Computed values

At the r2SCAN level, Ru5PdGa5Pb in C2 (close pair) shows a shortest Pb···Pb pair distance d_min of 3.071 angstrom.